According to r2SCAN meta-GGA, the 8 O atoms (those within 4 Å of the defect) at an O vacancy (charge +2; the missing O was bonded to 1 In and 1 Ga; nearest metals In at 2.4 Å, Ga at 2.5 Å, In at 3.0 Å, Ga at 3.3 Å and Zn at 3.3 Å) in amorphous InGaZnO4 with a low mass density of 4.75 g cm⁻³ (remark: not checked against measurements; a learned potential made the glass; includes a lasting rearrangement of the glass; without the cell's charged background, about 0.2 eV higher per unit of positive charge) has a mean O 1s binding energy shift in the initial-state approximation, relative to the same atoms without the defect of 0.44 eV.